Calculations on CrF3(H2O)2⁻ (aq) (square pyramidal, quintet) with B3LYP-D4/C-PCM with no outer waters yield a shortest bond length from Cr to F of 1.950 Å, a longest bond length from Cr to F of 1.956 Å, a shortest bond length from Cr to water of 2.134 Å and a longest bond length from Cr to water of 2.560 Å.